When O vacancy with added F near the amorphous Al2O3/amorphous InGaZnO4 interface (2.4 angstroms inside the InGaZnO4 (amorphous) from interface 1) is calculated with HSE06 (remark: one site in one model; a nearby site is lower; a lower state of another sort isn't counted; a lower structure may be missing; not checked against measurements), the binding energy (positive if bound) relative to a free F atom (Fermi level at the VBM of amorphous InGaZnO4) is 3.00 eV, the binding energy (positive if bound) relative to a free F atom (Fermi level at mid-gap of amorphous InGaZnO4) is 4.31 eV and the binding energy (positive if bound) relative to a free F atom (Fermi level at the CBM of amorphous InGaZnO4) is 5.62 eV.
When oxygen interstitial near the heterointerface of an amorphous HfO2 film on amorphous In3GaZn2O8 (5.8 Å into the amorphous In3GaZn2O8 from interface 2, bonded to 1 O at charge +2, bonded to 1 Ga + 2 In + 1 Zn at charge -2, Fermi level at the VBM of amorphous In3GaZn2O8, against O2 molecules) is calculated with HSE06 (remark: one site in one model; the defect moves or rebonds away from this site; not converged with the cell's size; not checked against measurements), the formation energy (charge +1) is 0.51 eV and the formation energy (charge -2) is 4.43 eV.
We ran BEEF-vdW on rescaled rev-vdW-DF2 geometries on Si_Ru in the first atomic plane of stepped Ru(10-15) (remark: the same calculation in rev-vdW-DF2 missed its lab check on pure metals) and found that its substitution energy (Si taken from solid Si, Ru returned to solid Ru) is -1.98 eV and its segregation energy (from the like site 3.9 Å deep, negative if this site is favored) is -1.51 eV.
We ran HSE06 on r2SCAN geometries on a Zn atom (bonded to 5 O; 3.48 Å from the defect) at an O vacancy holding one H (charge +1; as H on metal; the missing O was bonded to 4 In; nearest metals In at 2.0 Å, In at 2.3 Å, In at 2.6 Å, In at 2.7 Å and Ga at 3.4 Å) in non-crystalline In–Ga–Zn oxide with [In]:[Ga]:[Zn] = 10:1:1 (remark: such values missed their lab check; a learned potential made the glass) and found that its quadrupole coupling C_Q of ⁶⁷Zn is 16.1 MHz.
When the reaction OH* + EtOH → OEt* + H2O (EtOH = ethanol) on OH-terminated a-MoO3 (4.1 OH/nm²) as a model for molybdenum native oxide (cell footprint 1.46 nm²) is calculated with ωB97M-V//r2SCAN+rVV10 (remark: not checked against measurements; one patch of a glass that a learned potential made), the reaction energy (from the separated reactants to the separated products) is -0.22 eV.
When the gas-phase diatomic LiF dissociating to Li + F is calculated with ωB97M-V//ωB97X-D3(BJ) (remark: not checked against measurements), the bond dissociation energy at 0 K is 5.88 eV.
We ran HSE06 (relaxed in HSE06) on interstitial O in non-crystalline InGaZnO4 (site relaxing to an O–O peroxide dimer in the 0 charge state, with neighbors Ga at 1.91 Å and In at 2.63 Å on one end, two In at 2.17 and 2.24 Å on the other) (remark: a learned potential made the glass; not checked against measurements, and a related check on crystals missed; one site in one model; includes a lasting rearrangement of the glass; a lower form of another sort isn't counted) and found that its effective correlation energy U is -1.17 eV.
When gaseous ZnEt(NMe2) (name: (dimethylamido)(ethyl)zinc) is calculated with ωB97M-V without VV10//ωB97X-D3(BJ), the dipole moment is 0.49 D.